First-principles data

TASK run on O-vacancy defect near the interface of an amorphous Al2O3 film on amorphous SiO2, at a depth of 5.9 Å in amorphous SiO2 from interface 1, 2-fold coordinated by Si (remark: one site in one model; not converged with the cell's size; the same calculation in HSE06 missed its lab check) finished: ε(+2/+1) − E_VBM, a-Al2O3 = 1.64 eV, ε(+1/0) − E_VBM, a-Al2O3 = 2.01 eV, ε(0/-1) − E_VBM, a-Al2O3 = 5.26 eV, ε(-1/-2) − E_VBM, a-Al2O3 = 5.68 eV